{"formula": "clean RuAl(110) surface", "case": "surface Ru atom (bonded to H, 6 Al and 4 Ru; level with the adsorbate-free surface's top heavy atom; one of 4 alike) beside reacted Si2H6 (split into 2 × SiH (on Ru) and 4 × H (on Ru)), surface coverage 1.00 nm⁻²", "xc": "r²SCAN ΔSCF on r²SCAN+rVV10 geometries", "remark": "its lab check passed, but had no case like this; other products may be lower", "Ru 3d5/2 binding energy shift relative to the substrate peak [eV]": -0.04, "Ru 3d5/2 CLS in the initial-state approximation, relative to the substrate peak [eV]": 0.07, "final-state (screening) contribution to the Ru 3d5/2 binding energy shift from the substrate line [eV]": -0.11}